Nb2O6Ti (P321) by DFT-r2SCAN => density ρ 5.42 g/cm³, energy above the lowest-energy combination of other phases 49 meV atom⁻¹, cohesive energy 6.75 eV atom⁻¹, Fermi-level density of states 0.40 per eV per atom
N2PoZr2 (P63/mmc) by Boltzmann equation in r2SCAN => coherence fraction κC/(κP + κC) at room temperature from r2SCAN BTE calculations 0.61 %, mean relative phonon linewidth at room temperature (r2SCAN) 1.2 %
CaCuF4 (I4/mcm) by r2SCAN+U => bulk modulus B0 88 GPa
AlSr2Zn (R3m) by r2SCAN+rVV10 => modulus of rigidity 12 GPa, Young modulus 31 GPa